ordered SrPb2O2Br0.5Cl1.5 [P1, triclinic]
functional: B1WC
remark: doubtful: it includes the strain energy of another functional's geometry
energy of mixing from SrPb2O2Cl2 and SrPb2O2Br2 in the C2/m structure: 0.802 meV/atom

SrPb2O2BrCl [P-1, triclinic]
functional: rev-vdW-DF2
energy of mixing from SrPb2O2Cl2 and SrPb2O2Br2 in the C2/m structure: 1.904 meV/atom